Simulation summary

Ca3Pd9AuB2 in P-3m1
functional: DFT-r2SCAN
states at Fermi level with spin-orbit coupling: 0.28 per eV per atom

ScAg3Au12 in P4/mmm
functional: DFT-r2SCAN
electrons per atom (filled shells, Sc 3d): 1.9
band centre from the Fermi level (filled shells, Sc 3d): -3.31 eV
electrons per atom (filled shells, Ag 4d): 9.9
band centre from the Fermi level (filled shells, Ag 4d): -4.56 eV
electrons per atom (filled shells, Au 5d): 9.7
band centre from the Fermi level (filled shells, Au 5d): -4.50 eV

LaCo2Sb2 in I4/mmm
functional: DFT-r2SCAN
sizes of spin moments (with spin-orbit coupling, Co): 1.10 μB

Sn3SbSe2 in Pnma
functional: r²SCAN+rVV10
formation energy: -0.3 eV per atom

Pd5Sn7 in I4mm
functional: DFT-r2SCAN
nearest neighbours (Pd–Sn): 2.57 Å

Li2Cu2TiS4 in I-42m
functional: DFT-r2SCAN
electrons per atom (filled shells, Cu 3d): 9.7
band centre from the valence band top (filled shells, Cu 3d): -1.93 eV
electrons per atom (filled shells, Ti 3d): 2.9
band centre from the valence band top (filled shells, Ti 3d): -2.97 eV
electrons per atom (filled shells, S 3p): 4.9
band centre from the valence band top (filled shells, S 3p): -3.33 eV

RbGeI3 in P2_12_12_1
functional: r²SCAN+rVV10
shear modulus: 8.3 GPa
Young's modulus: 20.5 GPa
Poisson ratio: 0.24
density: 4.69 g/cm³
hydrostatic bulk modulus: 12.2 GPa
universal anisotropy index: 1.8

Ca2CuGe3 in P6/mmm
functional: DFT-r2SCAN
colour CIELAB (L*): 72
colour CIELAB (a*): -3
colour CIELAB (b*): -7
colour CIELAB (C*): 7